DFT results

- InGaZnO<sub>4</sub> in a low-density amorphous state at 5.24 g/cm³, O atom (bonded to 2 Ga and 1 Zn; 3.78 Å from the defect) at interstitial H (charge +1; as a hydroxyl; nearest metals In at 2.6 Å, In at 2.7 Å, Ga at 3.0 Å, Ga at 3.1 Å and Zn at 3.1 Å): HSE06 on r²SCAN geometries (remark: such values missed their lab check; a learned potential made the glass) oxygen-17 quadrupolar coupling C_Q 5.48 MHz
- amorphous In-Ga-Zn oxide (In:Ga:Zn = 4:2:3), O atom (bonded to 2 In and 1 Ga at 1.87 to 2.16 Å), defect-free, quenched sample 6: HSE06 on r²SCAN geometries (remark: such values missed their lab check; a learned potential made the glass) oxygen-17 quadrupolar coupling C_Q 4.80 MHz
- amorphous mixed oxide of indium, gallium and zinc in the atomic proportions 1:2:1, O atom (bonded to 2 In and 1 Ga; 3.25 Å from the defect) at an O vacancy holding two H (charge 0; as two H on metals; the missing O was bonded to 3 In; nearest metals In at 2.1 Å, In at 2.1 Å, In at 2.1 Å, Ga at 3.2 Å and Zn at 3.7 Å): LAK on r²SCAN geometries (remark: such values missed their lab check; a learned potential made the glass) oxygen-17 quadrupolar coupling C_Q 4.38 MHz
- amorphous mixed oxide of indium, gallium and zinc in the atomic proportions 3:1:2, O atom (bonded to 4 In; 3.82 Å from the defect) at interstitial H (charge -1; as a hydroxyl; nearest metals In at 2.7 Å, In at 2.8 Å, In at 2.8 Å, Ga at 2.9 Å and Zn at 3.3 Å): r2SCAN meta-GGA (remark: such values missed their lab check; a learned potential made the glass; it may ionize in a larger cell; metals trap two of the electrons, and in HSE06 such forms are almost never as stable as charge +1) oxygen-17 quadrupolar coupling C_Q 1.95 MHz, electric field gradient asymmetry parameter 0.81